Computed values

Q: What does DFT (r2SCAN) give for O-vacancy defect in a-In-Ga-Zn-O of metal composition In:Ga:Zn = 5:1:6 (atomic) (N = 162 atoms, sample 2, E_F − E_CBM = 0, with respect to ½O₂) (remark: a learned potential made the glass; not checked against measurements)?
A: The ΔE_f of the most stable configuration among the sites, q = 0 is 2.42 eV.

Q: What does DFT (r2SCAN) give for H interstitial in amorphous Ga-Zn-O (Ga:Zn = 1:2) (N = 156 atoms, sample 3, E_F − E_CBM = 0, with respect to ½H₂) (remark: a learned potential made the glass; not checked against measurements; includes a lasting rearrangement of the glass)?
A: The minimum formation energy across sites in the -1 charge state (O–H configuration with two electrons trapped nearby) is 0.46 eV.

Q: What does DFT (r2SCAN) give for O-vacancy defect in amorphous InGaZnO₄ (N = 168 atoms, sample 8, E_F − E_CBM = 0, with respect to ½O₂) (remark: a learned potential made the glass; not checked against measurements)?
A: The ΔE_f of the most stable configuration among the sites, q = 0 is 2.73 eV.

Q: What does HSE06 (relaxed in HSE06) give for O-vacancy defect in amorphous Ga₂O₃ (N = 180 atoms, sample 2, E_F − E_CBM = 0, with respect to ½O₂) (remark: a learned potential made the glass; not checked against measurements)?
A: The ΔE_f of the most stable configuration among the sites, q = +2 is 3.39 eV and the ΔE_f of the most stable configuration among the sites, q = 0 is 2.77 eV.